Computed values

| Crystal | Symmetry | System | Theory | Remark | Result |
|---|---|---|---|---|---|
| orthorhombic Li12As2BiP | Imm2 | under uniaxial strain of -3.6% in the [010] direction | AK13 | doubtful | hole effective mass (harmonic mean over directions) 0.531 m_0 |
| hexagonal indium aluminum selenide InAl3Se4 | P6_3mc | - | HSE06+D3(BJ) | - | computed smallest valence-to-conduction band gap at the same k-point 2.397 eV; median optical transition energy E_med 5.831 eV |